DFT results

Calculations on HfO₂ with the monoclinic P21/c structure and 6.25% cationic substitution by Ce (film constrained in plane to the (111) net of the polar phase, biaxially strained by +2%, own lowest-energy orientation, alloy modeled by one Hf₃₀Ce₂O₆₄ SQS) with r2SCAN+rVV10 yield a mean Bader net atomic charge on cerium of 2.41 e, a mean Bader net atomic charge on hafnium of 2.72 e and a mean Bader net atomic charge on oxygen of -1.35 e.
Calculations on monoclinic (P21/c) ZrO2 with Ce on 12.5% of the cation sites, with the dopants filling adjacent cation planes in turn, normal to the polar phase's c axis (stress-free, Zr28Ce4O64 cell) with r2SCAN+rVV10 yield a mean Bader net atomic charge on cerium of 2.40 e, a mean Bader net atomic charge on zirconium of 2.68 e and a mean Bader net atomic charge on oxygen of -1.32 e.
Calculations on Ce-doped t-HfO₂ (P42/nmc, 12.5% Ce on cation sites) (film constrained in plane to the (001) net of the polar phase, biaxially strained by 0%, own lowest-energy orientation, alloy modeled by one Hf₂₈Ce₄O₆₄ SQS) with r2SCAN+rVV10 (remark: the tetragonal cell is distorted, and is tetragonal only on average) yield a mean Bader net atomic charge on cerium of 2.41 e, a mean Bader net atomic charge on hafnium of 2.73 e and a mean Bader net atomic charge on oxygen of -1.35 e.
Calculations on HfO₂ with the monoclinic P21/c structure and 12.5% cationic substitution by Ce (σ = 0, single SQS configuration, Hf₂₈Ce₄O₆₄) with r2SCAN+rVV10 yield a mean Bader net atomic charge on cerium of 2.41 e, a mean Bader net atomic charge on hafnium of 2.72 e and a mean Bader net atomic charge on oxygen of -1.34 e.
Calculations on Ce-substituted Pbca ZrO₂ (antipolar orthorhombic), Ce/(all cations) = 6.25% (film constrained in plane to the (001) net of the polar phase, biaxially strained by 0%, own lowest-energy orientation, alloy modeled by one Zr₃₀Ce₂O₆₄ SQS) with r2SCAN+rVV10 yield a mean Bader net atomic charge on cerium of 2.41 e, a mean Bader net atomic charge on zirconium of 2.69 e and a mean Bader net atomic charge on oxygen of -1.34 e.
Calculations on Hf₀.₅Zr₀.₅O₂:Ce (Pca2₁, Ce on 6.25% of cation sites) (film constrained in plane to the (111) net of the polar phase, biaxially strained by +1%, own lowest-energy orientation, alloy modeled by one Hf₁₅Zr₁₅Ce₂O₆₄ SQS) with r2SCAN+rVV10 yield a mean Bader net atomic charge on cerium of 2.41 e, a mean Bader net atomic charge on hafnium of 2.73 e, a mean Bader net atomic charge on zirconium of 2.69 e and a mean Bader net atomic charge on oxygen of -1.35 e.
With r2SCAN+rVV10, we obtain for Hf₀.₂₅Zr₀.₇₅O₂ with the monoclinic P21/c structure and 3.12% cationic substitution by Ce (σ = 0, single SQS configuration, Zr₂₄Hf₇CeO₆₄) a mean Bader net atomic charge on cerium of 2.41 e, a mean Bader net atomic charge on zirconium of 2.68 e, a mean Bader net atomic charge on hafnium of 2.72 e and a mean Bader net atomic charge on oxygen of -1.34 e.